Task: estimate the DFT-LDA result for polar o-ZrO2 with 6.25% of the cations replaced by La and 1.56% of the O sites left vacant as compensation (Zr30La2O63 SQS supercell, one configuration, matched to the polar phase's (111) plane at +3% biaxial strain, own lowest-energy orientation) (remark: not checked against measurements).
Answer: E − E(monoclinic film) 41.5 meV per formula unit